At the r²SCAN level, a Zn atom (bonded to 4 O; 3.01 Å from the defect) at interstitial H (charge -1; as H on metal; nearest metals Zn at 1.6 Å, In at 2.5 Å, Zn at 2.7 Å, Zn at 3.0 Å and In at 3.1 Å) in a-InGaZnO₄ at a low density of 4.75 g/cm³ (remark: not checked against measurements; a learned potential made the glass; usually not the lowest form at this charge; includes a lasting rearrangement of the glass; without the cell's charged background, about 0.2 eV higher per unit of positive charge; with the core hole its sign may differ) shows an initial-state contribution to the Zn 1s binding energy shift from the average over Zn atoms in the defect-free film of -0.50 eV and an initial-state Zn 1s core-level shift (CLS) from the same atom's binding energy in the pristine structure of -0.22 eV.